BiO<sub>10</sub>Sb<sub>3</sub>Si<sub>2</sub> in P1 by PBEsol => avg. distance from Sb to its 6 NNs 2.327 Å
BiSb3Ge2O10 in P1 by r2SCAN => avg. distance from Sb to its 6 NNs 2.405 Å
Bi3SbTe4Br4 in Cm by r2SCAN+D3(BJ) => avg. distance from Sb to its 6 NNs 3.060 Å, avg. distance from Bi to its 6 NNs 3.049 Å
AsSSbSe<sub>2</sub> in C2/m by r2SCAN+D3(BJ) => avg. distance from Sb to its 6 NNs 2.789 Å, avg. distance from As to its 6 NNs 2.719 Å
Y6SbAs3Se2 in C2 by r2SCAN => avg. distance from Sb to its 6 NNs 3.006 Å, avg. distance from As to its 6 NNs 2.897 Å
Sb4SeTe5 in C2/m by r2SCAN+D3(BJ) => avg. distance from Sb to its 6 NNs 3.037 Å
BiSb<sub>3</sub>Se<sub>2</sub>Te<sub>4</sub> in Pm by r2SCAN+D3(BJ) => avg. distance from Sb to its 6 NNs 3.002 Å, avg. distance from Bi to its 6 NNs 3.044 Å
AsBiSb<sub>2</sub>Sc<sub>4</sub> in P2/m by r2SCAN => avg. distance from Sb to its 6 NNs 2.939 Å